Computed values

InCr₃O₄Cl₄, isolated sheet
functional: DFT-PBEsol
directional harmonic mean hole mass ⟨1/mh*⟩⁻¹: 0.814 m₀
largest single-site spin moment (m_max): 2.852 Bohr magnetons

LaGeAlTiO₆ (F4̄3m, cubic), on the lattice of LaSnAlTiO6
functional: hybrid DFT (HSE06)
calculated band-gap energy: 3.98 eV